We ran GGA-PBEsol on Co1 Ge2 Ni2 Pt1 Si2 [Pm] and found that its formation enthalpy is -0.5 eV/atom.

When titanium molybdenum silicide (Ti<sub>3</sub>MoSi<sub>8</sub>) [C222] is calculated with DFT-LDA, the formation enthalpy is -0.7 eV/atom.

When Ge1 Sb2 Te4 (layered tetradymite-like, R-3m) is measured, the formation enthalpy is -79.14 kJ/mol (298 K, silver-saturated, extrapolated from 455-505 K, EMF of galvanic cells). When Ge1 Sb2 Te4 [I-4m2] is calculated with GGA-PBE, the formation enthalpy is 0.0 eV/atom.

We ran r²SCAN on Al1 Ga1 N1 P1 [R3m] and found that its formation enthalpy is -0.5 eV/atom.